First-principles data

We ran DFT-r2SCAN on DyAu2Si2 (I4/mmm) and found that its root mean square Fermi speed is 0.86 ×10⁶ m/s, its coupling weighted logarithmic mean phonon energy is 12 meV, its coupling weighted root mean square phonon energy is 19 meV, its lambda times mean square phonon energy is 150 meV², its phonon energy below which half of lambda lies is 9.8 meV and its highest phonon energy is 61 meV.
When ScTe2 (Immm) is calculated with DFT-r2SCAN, the root mean square Fermi speed is 0.78 ×10⁶ m/s, the coupling weighted logarithmic mean phonon energy is 11 meV, the coupling weighted root mean square phonon energy is 14 meV, the lambda times mean square phonon energy is 94 meV², the phonon energy below which half of lambda lies is 11 meV and the highest phonon energy is 29 meV.
When hexagonal Zr<sub>5</sub>Hf (P6/mmm, #191) is calculated with PBEsol with spin–orbit coupling, the root mean square Fermi speed is 0.42 ×10⁶ m/s, the coupling weighted logarithmic mean phonon energy is 14 meV, the coupling weighted root mean square phonon energy is 16 meV, the lambda times mean square phonon energy is 120 meV², the phonon energy below which half of lambda lies is 14 meV and the highest phonon energy is 26 meV.
When orthorhombic Rh<sub>3</sub>Li (Imm2, #44) is calculated with DFT-r2SCAN, the root mean square Fermi speed is 0.52 ×10⁶ m/s, the coupling weighted logarithmic mean phonon energy is 19 meV, the coupling weighted root mean square phonon energy is 21 meV, the lambda times mean square phonon energy is 180 meV², the phonon energy below which half of lambda lies is 20 meV and the highest phonon energy is 54 meV.